Calculated properties

Q: What does r2SCAN give for Cs20 Cu8 Li2 Mo1 Nb8 Te40 Ti1 (space group C2, No. 5)?
A: The bandgap calculated with spin–orbit coupling (SOC) is 0.40 eV.

Q: What does r2SCAN give for Al4 Ca2 Ni1 Si2 (space group I4/mmm, No. 139)?
A: The density ρ is 3.00 g/cc, the signed distance to the hull of all other phases (positive above) is -45 meV/atom, the cohesive energy of the solid is 4.14 eV per atom and the electronic DOS g(EF) is 0.32 per eV per atom.

Task: estimate the r2SCAN+rVV10 result for K1 N12 Si6 Ta3 (space group P-62m, No. 189).
Answer: volume 12 Å³ per atom

Task: estimate the r2SCAN result for V5S9 (space group P-3m1).
Answer: magnetic moment per atom 0.5 μB/atom

Q: What does HSE06 give for Ac6 I10 Pt1 (space group P-1, No. 2)?
A: The computed min. direct gap is 0.71 eV and the bandgap calculated with spin–orbit coupling (SOC) is 0.69 eV.

Task: estimate the HSE06 result for Ac2 Hf2 O7 (space group Fd-3m, No. 227).
Answer: computed VBM–CBM gap 5.9 eV

Task: estimate the r2SCAN result for Nb2 Pb1 S4 Sn1 (space group P3m1, No. 156).
Answer: density ρ 6.10 g/cc, signed distance to the hull of all other phases (positive above) 62 meV/atom, cohesive energy of the solid 4.82 eV per atom and electronic DOS g(EF) 0.50 per eV per atom

Task: estimate the r2SCAN+rVV10 result for the Cd4 Cl12 Cs1 Rb3 (101) surface (space group Pm, No. 6).
Answer: E_surf 0.3 J/m²

Task: estimate the r2SCAN+rVV10 result for LiTiIrSn (space group F-43m).
Answer: formation energy from the elements -0.8 eV per atom

Task: estimate the r2SCAN result for the As15 Ga15 Mn1 Se1 (110) surface (space group Cm, No. 8).
Answer: E_surf 0.7 J/m²

Q: What does the study of a defect (r2SCAN, against HSE06's band edges) give for a nitrogen antisite on the oxygen site (N_O) in Hf3 N2 O6 S8 Ta2 Zr3 (space group P1, No. 1)?
A: The defect formation energy E_f (EF at midgap, most favorable chemical potentials) is 0.87 eV.

Task: estimate the r2SCAN result for Sr2TiGeO6 (space group P4/mmm).
Answer: static relative permittivity εr screening a point charge 100.3